{"compound": "gaseous IrO2Br", "system": "name: bromodioxoiridium", "method": "r2SCAN-D4//ωB97X-D3(BJ)", "remark": "not checked against measurements", "ionization energy without geometry relaxation [eV]": 9.97, "adiabatic ionization energy [eV]": 9.83, "electron affinity (vertical) [eV]": 2.00, "adiabatic electron affinity Eea [eV]": 2.52, "vertical electron detachment energy of the anion [eV]": 2.71}
{"compound": "gaseous ZrF2(NH2)", "system": "name: amidodifluorozirconium", "method": "ωB97M-V//ωB97X-D3(BJ)", "remark": "not checked against measurements", "ionization energy without geometry relaxation [eV]": 7.21, "adiabatic ionization energy [eV]": 7.04, "electron affinity (vertical) [eV]": 0.54, "adiabatic electron affinity Eea [eV]": 0.61, "vertical electron detachment energy of the anion [eV]": 0.61}
{"compound": "gaseous HfCl2(OMe)", "system": "name: dichloro(methoxo)hafnium", "method": "B2GP-PLYP-D3(BJ)//ωB97X-D3(BJ)", "remark": "not checked against measurements", "ionization energy without geometry relaxation [eV]": 7.34, "adiabatic ionization energy [eV]": 7.09, "electron affinity (vertical) [eV]": 0.92, "adiabatic electron affinity Eea [eV]": 0.95, "vertical electron detachment energy of the anion [eV]": 1.04}
{"compound": "gaseous ZrCl2(NH2)2", "system": "name: diamidodichlorozirconium", "method": "r2SCAN-D4//ωB97X-D3(BJ)", "remark": "not checked against measurements", "ionization energy without geometry relaxation [eV]": 9.45, "adiabatic ionization energy [eV]": 8.78, "adiabatic electron affinity Eea [eV]": 0.44, "vertical electron detachment energy of the anion [eV]": 1.00}
{"compound": "gaseous Rh(OH)3", "system": "name: trihydroxorhodium", "method": "ωB97M-V//ωB97X-D3(BJ)", "remark": "not checked against measurements", "ionization energy without geometry relaxation [eV]": 9.43, "adiabatic ionization energy [eV]": 9.21, "electron affinity (vertical) [eV]": 0.93, "adiabatic electron affinity Eea [eV]": 2.24, "vertical electron detachment energy of the anion [eV]": 2.99}
{"compound": "gaseous Hf(SH)4", "system": "name: tetrakis(sulfanyl)hafnium", "method": "CCSD(T)//ωB97X-D3(BJ)", "remark": "not checked against measurements", "ionization energy without geometry relaxation [eV]": 9.95, "adiabatic ionization energy [eV]": 9.27, "electron affinity (vertical) [eV]": 0.59, "adiabatic electron affinity Eea [eV]": 1.19, "vertical electron detachment energy of the anion [eV]": 1.55}
{"compound": "gaseous WF5Cl", "system": "name: chloropentafluorotungsten", "method": "r2SCAN-D4//ωB97X-D3(BJ)", "remark": "not checked against measurements", "ionization energy without geometry relaxation [eV]": 12.67, "adiabatic ionization energy [eV]": 11.62, "electron affinity (vertical) [eV]": 2.61, "adiabatic electron affinity Eea [eV]": 3.02, "vertical electron detachment energy of the anion [eV]": 3.37}
{"compound": "gaseous Zr(NEt2)", "system": "name: (diethylamido)zirconium", "method": "r2SCAN-D4//ωB97X-D3(BJ)", "remark": "not checked against measurements; a ground state's spin is unsure", "ionization energy without geometry relaxation [eV]": 5.44, "adiabatic IP (cation undergoes rearrangement) [eV]": 5.28, "electron affinity (vertical) [eV]": 0.51, "adiabatic electron affinity Eea [eV]": 0.62}
{"compound": "gaseous AlMe(hfac)", "system": "name: (hexafluoroacetylacetonato)(methyl)aluminium", "method": "r2SCAN-D4//ωB97X-D3(BJ)", "remark": "not checked against measurements", "ionization energy without geometry relaxation [eV]": 7.37, "adiabatic ionization energy [eV]": 7.02, "electron affinity (vertical) [eV]": 0.75}
{"compound": "gaseous SnCl2(thf)", "system": "name: dichloro(tetrahydrofuran)tin", "method": "B2GP-PLYP-D3(BJ)//ωB97X-D3(BJ)", "remark": "not checked against measurements", "ionization energy without geometry relaxation [eV]": 9.10, "adiabatic ionization energy [eV]": 8.55, "EA (adiabatic, anion made up of loosely associated fragments) [eV]": 0.97, "VDE (fragmented anion, loosely held together) [eV]": 1.91}
{"compound": "gaseous Sn(dmamp)2", "system": "name: bis(1-dimethylamino-2-methyl-2-propoxo)tin", "method": "PBE0-D3(BJ)//ωB97X-D3(BJ)", "remark": "not checked against measurements", "ionization energy without geometry relaxation [eV]": 6.92, "adiabatic ionization energy [eV]": 6.53}
{"compound": "gaseous WSCl3", "system": "name: trichlorosulfidotungsten", "method": "r2SCAN-D4//ωB97X-D3(BJ)", "remark": "not checked against measurements", "ionization energy without geometry relaxation [eV]": 7.81, "adiabatic ionization energy [eV]": 7.53, "electron affinity (vertical) [eV]": 2.09, "adiabatic electron affinity Eea [eV]": 2.35, "vertical electron detachment energy of the anion [eV]": 2.57}
{"compound": "gaseous ZnEt(OSiMe3)", "system": "name: ethyl(trimethylsiloxo)zinc", "method": "B2GP-PLYP-D3(BJ)//ωB97X-D3(BJ)", "remark": "not checked against measurements", "ionization energy without geometry relaxation [eV]": 9.73, "adiabatic ionization energy [eV]": 8.67}
{"compound": "gaseous c-C4H8", "system": "name: cyclobutane", "method": "ωB97M-V//ωB97X-D3(BJ)", "ionization energy without geometry relaxation [eV]": 10.86, "adiabatic ionization energy [eV]": 9.59}
{"compound": "gaseous BEt2", "system": "name: diethylboron", "method": "B2GP-PLYP-D3(BJ)//ωB97X-D3(BJ)", "remark": "not checked against measurements", "ionization energy without geometry relaxation [eV]": 7.08, "electron affinity (vertical) [eV]": 0.02, "adiabatic electron affinity Eea [eV]": 0.18, "vertical electron detachment energy of the anion [eV]": 0.38}
{"compound": "gaseous S3", "system": "name: trisulfur", "method": "r2SCAN-D4//ωB97X-D3(BJ)", "remark": "this method's mean absolute error is over its lab check's limit", "ionization energy without geometry relaxation [eV]": 9.65, "adiabatic electron affinity Eea [eV]": 2.46}
{"compound": "gaseous Zn(NH2)2", "system": "name: diamidozinc", "method": "ωB97M-V//ωB97X-D3(BJ)", "remark": "not checked against measurements", "ionization energy without geometry relaxation [eV]": 9.29, "adiabatic ionization energy [eV]": 8.81}
{"compound": "gaseous Hf(NMe2)3(OMe)", "system": "name: tris(dimethylamido)(methoxo)hafnium", "method": "ωB97M-V//ωB97X-D3(BJ)", "remark": "not checked against measurements", "ionization energy without geometry relaxation [eV]": 7.76, "adiabatic ionization energy [eV]": 7.02}
{"compound": "gaseous TaO(OH)", "system": "name: hydroxooxotantalum", "method": "PBE0-D3(BJ)//ωB97X-D3(BJ)", "remark": "not checked against measurements", "ionization energy without geometry relaxation [eV]": 7.64, "adiabatic ionization energy [eV]": 7.51, "electron affinity (vertical) [eV]": 0.97, "adiabatic electron affinity Eea [eV]": 1.13, "vertical electron detachment energy of the anion [eV]": 1.41}
{"compound": "gaseous SbMe2(NCO)", "system": "name: (isocyanato)dimethylantimony", "method": "B2GP-PLYP-D3(BJ)//ωB97X-D3(BJ)", "remark": "not checked against measurements", "ionization energy without geometry relaxation [eV]": 8.95, "adiabatic ionization energy [eV]": 8.53, "adiabatic electron affinity Eea [eV]": 0.50, "vertical electron detachment energy of the anion [eV]": 2.03}
{"compound": "gaseous AlH3(CO)", "system": "name: carbonyltrihydridoaluminium", "method": "ωB97M-V//ωB97X-D3(BJ)", "remark": "not checked against measurements", "ionization energy without geometry relaxation [eV]": 10.83, "IE_ad (cation made up of loosely associated fragments) [eV]": 8.98, "adiabatic electron affinity Eea [eV]": 0.66, "vertical electron detachment energy of the anion [eV]": 1.66}
{"compound": "gaseous HfBr2", "system": "name: hafnium dibromide", "method": "ωB97M-V//ωB97X-D3(BJ)", "remark": "not checked against measurements; spin-contaminated", "ionization energy without geometry relaxation [eV]": 8.16, "adiabatic ionization energy [eV]": 7.57, "electron affinity (vertical) [eV]": 1.27, "adiabatic electron affinity Eea [eV]": 1.35, "vertical electron detachment energy of the anion [eV]": 1.46}
{"compound": "gaseous Hf(MeCp)", "system": "name: (methylcyclopentadienyl)hafnium", "method": "r2SCAN-D4//ωB97X-D3(BJ)", "remark": "not checked against measurements", "ionization energy without geometry relaxation [eV]": 5.84, "electron affinity (vertical) [eV]": 0.40}
{"compound": "gaseous SiBr(OMe)", "system": "name: bromo(methoxo)silicon", "method": "B2GP-PLYP-D3(BJ)//ωB97X-D3(BJ)", "remark": "not checked against measurements", "ionization energy without geometry relaxation [eV]": 9.42, "adiabatic ionization energy [eV]": 8.86, "electron affinity (vertical) [eV]": 0.16, "adiabatic electron affinity Eea [eV]": 0.56, "vertical electron detachment energy of the anion [eV]": 1.02}